Simulation summary

* plumboselite (Pb3O2(SeO3)), electron transport: r2SCAN + spin-orbit coupling Seebeck coefficient at 900 K (doping 1e+18 per cm³) -700 μV/K, Seebeck coefficient at 900 K (doping 1e+19 per cm³) -502 μV/K, Seebeck coefficient at 900 K (doping 1e+20 per cm³) -312 μV/K, Seebeck coefficient at 900 K (doping 1e+21 per cm³) -149 μV/K
* Sr3Ga3Ge2SbO14 (P321, trigonal): r2SCAN meta-GGA energy above hull 0.0 meV/atom, cohesive energy 5.16 eV/atom, density 5.13 g/cm³, formation energy with spin-orbit coupling -2.379 eV/atom
* dolomite-type BaSn(BO3)2: r2SCAN meta-GGA electron Frohlich coupling 3.54, electron polaron binding 176 meV, electron polaron mass 1.5 m_e, hole Frohlich coupling 9.46, mean longitudinal polar phonon 48 meV
* InAlS3 (indium aluminum sulfide) (Cmc21, orthorhombic), electron transport: HSE06 + spin-orbit coupling Seebeck coefficient at 300 K (doping 1e+18 per cm³) -477 μV/K, Seebeck coefficient at 300 K (doping 1e+19 per cm³) -282 μV/K, Seebeck coefficient at 300 K (doping 1e+20 per cm³) -117 μV/K, Seebeck coefficient at 300 K (doping 1e+21 per cm³) -37 μV/K
* Sr2Cu2O5 (strontium copper oxide) (Pbam, orthorhombic): HSE06 + spin-orbit coupling undoped carriers of each sign (300 K) 9.1e+16 per cm³, undoped carriers of each sign (600 K) 5.1e+18 per cm³, undoped carriers of each sign (900 K) 3e+19 per cm³
* ZnMoN2 (P63mc): r2SCAN meta-GGA volume 10.5 Å³ per atom
* SnTaF7 (tin tantalum fluoride) (P21/m, monoclinic): r2SCAN meta-GGA volume 13.7 Å³ per atom
* CaSe2O5 (Pbcn): r2SCAN meta-GGA rms displacement at 298 K (Ca, a) 0.116 Å, rms displacement at 298 K (Ca, b) 0.099 Å, rms displacement at 298 K (Ca, c) 0.098 Å, rms displacement at 298 K (Se, a) 0.103 Å, rms displacement at 298 K (Se, b) 0.111 Å, rms displacement at 298 K (Se, c) 0.132 Å
* Sr2ZnZrS5 (strontium zinc zirconium sulfide) (Cmc21, orthorhombic), positive charge carriers (holes): r2SCAN + spin-orbit coupling (remark: The undoped crystal's own electrons and holes change the coefficient by 10 μV/K or more up to 10¹⁸ per cm³ at 900 K, and the second set's often at heavier doping and lower temperature too. Those values hang on the gap, and on giving electrons and holes the same relaxation time. r2SCAN usually makes a gap too narrow. HSE06 gives these bands a gap of 1.73 eV) Seebeck coefficient at 600 K (doping 1e+18 per cm³) 640 μV/K, Seebeck coefficient at 600 K (doping 1e+19 per cm³) 442 μV/K, Seebeck coefficient at 600 K (doping 1e+20 per cm³) 254 μV/K, Seebeck coefficient at 600 K (doping 1e+21 per cm³) 97 μV/K
* ZrFeP (zirconium iron phosphide) (Pnma, orthorhombic): r2SCAN meta-GGA mean linear thermal expansion (1000 K) 9.3 ppm/K
* YAg3Te3 (R-3): r2SCAN+rVV10 mean on site force constant (Ag) 42 N/m, mean on site force constant (Y) 79 N/m, mean on site force constant (Te) 95 N/m
* lanthanum(III) selenide (P21/m, monoclinic): r2SCAN+rVV10 (remark: without LO-TO splitting) highest zone-center phonon 204 cm⁻¹